Calculated properties

When the Al$_{5}$Ni$_{4}$Ru(110) surface (No. 123) (film 8.3 angstroms in thickness) is calculated with PBEsol, the density of states N(E) averaged over approximately E$_{F}$ ± 0.2 eV is 0.579 states/eV per atom.
We ran r2SCAN on the Cu$_{2}$Ti(10$\bar{1}$0) surface (No. 191) (film 10.9 angstroms in thickness) and found that its density of states N(E) averaged over approximately E$_{F}$ ± 0.2 eV is 0.756 states/eV per atom.
We ran r2SCAN on a (101) film of TaCu (about 10 Å thick ({221} on the underlying cubic axes)) and found that its density of states N(E) averaged over approximately E$_{F}$ ± 0.2 eV is 0.767 states/eV per atom.
When the CuNi$_{3}$(110) surface (No. 123) (film 7.0 angstroms in thickness) is calculated with PBEsol, the density of states N(E) averaged over approximately E$_{F}$ ± 0.2 eV is 1.607 states/eV per atom, the spin polarization ratio near the Fermi energy is -71.90 % and the largest single-site spin moment (m$_{max}$) is 0.721 Bohr magnetons.
We ran PBEsol on the C$_{2}$NZr$_{3}$(10$\bar{1}$0) surface (No. 164) (film 8.5 angstroms in thickness) and found that its density of states N(E) averaged over approximately E$_{F}$ ± 0.2 eV is 0.613 states/eV per atom.
We ran LDA on PdRu$_{3}$Si$_{3}$Zr$_{2}$ (No. 38) and found that its density of states N(E) averaged over approximately E$_{F}$ ± 0.2 eV is 0.684 states/eV per atom.
We ran r2SCAN on a (110)-oriented film of C$_{3}$Hf$_{3}$N$_{2}$Nb$_{2}$ (approximately 9 Å thick, indexed in the unit cell of the ordered structure) and found that its density of states N(E) averaged over approximately E$_{F}$ ± 0.2 eV is 0.267 states/eV per atom.
When ThCr2Si2-type Fe$_{2}$Ge$_{2}$Np is calculated with PBEsol+SOC (remark: doubtful: the run may have ended in a false, metastable or unconverged electronic or spin state), the density of states N(E) averaged over approximately E$_{F}$ ± 0.2 eV is 1.913 states/eV per atom and the largest single-site spin moment (m$_{max}$) is 0.021 Bohr magnetons.
When the CuMg$_{2}$Y$_{2}$(010) surface (No. 72) (film 13.5 angstroms in thickness) is calculated with HSE12, the density of states N(E) averaged over approximately E$_{F}$ ± 0.2 eV is 0.635 states/eV per atom.
When the CoGa$_{2}$(100) surface (No. 139) (film 7.9 angstroms in thickness) is calculated with r2SCAN, the density of states N(E) averaged over approximately E$_{F}$ ± 0.2 eV is 0.652 states/eV per atom.
We ran HSE06 on the Co$_{2}$NiSi$_{5}$Ta(11$\bar{2}$0) surface (No. 156) (film 5.7 angstroms in thickness) and found that its density of states N(E) averaged over approximately E$_{F}$ ± 0.2 eV is 0.370 states/eV per atom.
We ran AM05 on the AgPt$_{2}$Sc$_{4}$Zn(11$\bar{2}$0) surface (No. 166) (film 7.0 angstroms in thickness) and found that its density of states N(E) averaged over approximately E$_{F}$ ± 0.2 eV is 0.852 states/eV per atom.
We ran PBEsol+D3(BJ) on a two-dimensional (2D) nanosheet of AgCuS$_{6}$ (No. 12) (2L) and found that its density of states N(E) averaged over approximately E$_{F}$ ± 0.2 eV is 0.337 states/eV per atom.
We ran HSE06 on the (100) surface of Hf2IrCo2 (P4/mbm) (9.9 Å film) (remark: doubtful) and found that its density of states N(E) averaged over approximately E$_{F}$ ± 0.2 eV is 0.405 states/eV per atom.
We ran vdW-DF3-opt1 on Nb$_{2}$Te (No. 129) and found that its density of states N(E) averaged over approximately E$_{F}$ ± 0.2 eV is 0.781 states/eV per atom.
When As$_{4}$CuPdSr$_{2}$ (No. 38) is calculated with PBEsol (remark: doubtful), the density of states N(E) averaged over approximately E$_{F}$ ± 0.2 eV is 0.370 states/eV per atom.
When the (0001) surface of Pd (R-3m) (13.6 Å film) is calculated with PBEsol, the density of states N(E) averaged over approximately E$_{F}$ ± 0.2 eV is 2.260 states/eV per atom.
We ran LDA on the InZnZr$_{4}$(110) surface (No. 12) (film 14.5 angstroms in thickness) and found that its density of states N(E) averaged over approximately E$_{F}$ ± 0.2 eV is 0.803 states/eV per atom.
When the Ni$_{5}$Pt$_{4}$(100) surface (No. 139) (film 11.7 angstroms in thickness) is calculated with HSE06 (remark: doubtful: the cells may be in different spin or electronic states, so their differences needn't come from the stated change), the density of states N(E) averaged over approximately E$_{F}$ ± 0.2 eV is 0.281 states/eV per atom, the spin polarization ratio near the Fermi energy is -20.64 % and the largest single-site spin moment (m$_{max}$) is 1.316 Bohr magnetons.
We ran PBEsol on the Ir$_{5}$MoV$_{4}$(110) surface (No. 123) (film 7.7 angstroms in thickness) and found that its density of states N(E) averaged over approximately E$_{F}$ ± 0.2 eV is 1.187 states/eV per atom.
When the CoPt$_{2}$Rh(11$\bar{2}$0) surface (No. 166) (film 9.4 angstroms in thickness) is calculated with LDA, the density of states N(E) averaged over approximately E$_{F}$ ± 0.2 eV is 1.598 states/eV per atom, the spin polarization ratio near the Fermi energy is -11.69 % and the largest single-site spin moment (m$_{max}$) is 1.979 Bohr magnetons.
When the (10-11) surface of Au3AgSn3 (R-3) (12.9 Å film) is calculated with HISS, the density of states N(E) averaged over approximately E$_{F}$ ± 0.2 eV is 0.360 states/eV per atom.
When As$_{2}$LaPd$_{7}$ (No. 139) is calculated with HSE06, the density of states N(E) averaged over approximately E$_{F}$ ± 0.2 eV is 0.351 states/eV per atom.
We ran PBEsol on the CN$_{2}$NbZr$_{2}$(10$\bar{1}$0) surface (No. 164) (film 11.1 angstroms in thickness) and found that its density of states N(E) averaged over approximately E$_{F}$ ± 0.2 eV is 0.403 states/eV per atom.